Computed values

Zr2N [P42/mnm], (001) surface, 4.9 Å film
functional: DFT-LDA
electronic density of states near the Fermi level (within about 0.2 eV): 0.963 states/eV per atom

(010)-oriented ordered RuP0.5As0.5 surface [Pmn21, No. 31], 11.2-Å-thick slab
functional: DFT (PBEsol)
electronic density of states near the Fermi level (within about 0.2 eV): 0.820 states/eV per atom

Cu2As [P4/nmm, No. 129]
functional: DFT (PBE)
electronic density of states near the Fermi level (within about 0.2 eV): 0.324 states/eV per atom

(110)-oriented full-Heusler Ni2MnSn surface, 4.2-Å-thick slab
functional: DFT-LDA
electronic density of states near the Fermi level (within about 0.2 eV): 0.777 states/eV per atom
spin polarization around the Fermi energy: -14.75 %
maximum spin magnetic moment on a single atom: 4.044 μ_B

(001)-oriented rocksalt NbC surface, 8.9-Å-thick slab
functional: DFT (PBEsol)
electronic density of states near the Fermi level (within about 0.2 eV): 0.400 states/eV per atom

1T-TaS2 [P-3m1], sheet, 5 layers
functional: rVV10
electronic density of states near the Fermi level (within about 0.2 eV): 0.553 states/eV per atom

(100)-oriented Co2HfSi2 surface [I4/mmm, No. 139], 5.5-Å-thick slab
functional: DFT (PBEsol)
electronic density of states near the Fermi level (within about 0.2 eV): 0.991 states/eV per atom

(111)-oriented fcc Au surface, 14.2-Å-thick slab
functional: r²SCAN+D3(BJ)
electronic density of states near the Fermi level (within about 0.2 eV): 0.279 states/eV per atom

(11-20)-oriented Ti3AlN4 surface [P3m1, No. 156], 6.4-Å-thick slab
functional: DFT (PBEsol)
electronic density of states near the Fermi level (within about 0.2 eV): 0.420 states/eV per atom

1T-NbSe2 [P-3m1, No. 164], two-dimensional crystal, 2 monolayers
functional: r2SCAN meta-GGA
electronic density of states near the Fermi level (within about 0.2 eV): 0.552 states/eV per atom

(001)-oriented rocksalt GdSb surface, 15.3-Å-thick slab
functional: DFT-LDA
remark: doubtful
electronic density of states near the Fermi level (within about 0.2 eV): 0.175 states/eV per atom
spin polarization around the Fermi energy: -6.25 %

VNbO4 [I-4m2], (100) surface, 7.8 Å film
functional: DFT (PBE)
electronic density of states near the Fermi level (within about 0.2 eV): 0.442 states/eV per atom
spin polarization around the Fermi energy: 94.18 %
maximum spin magnetic moment on a single atom: 1.827 μ_B